DFT results

r2SCAN+rVV10 run on monoclinic AgCaBr4 (P2_1/c, no. 14) finished: average Bader volume per Ag atom = 18.2 Å3, average Bader volume per Ca atom = 13.6 Å3, average Bader volume per Br atom = 36.4 Å3
r2SCAN meta-GGA run on cubic Ag7Sc (Fm-3m, no. 225) finished: average Bader volume per Sc atom = 11.5 Å3, average Bader volume per Ag atom = 18.7 Å3